Computed values

At the ωB97M-V//ωB97X-D3(BJ) level, I⁻ formation from gas-phase MoO₂I₂⁻ by neutral loss of MoO₂I (remark: not checked against measurements) shows a fragmentation energy at 0 K of 2.82 eV.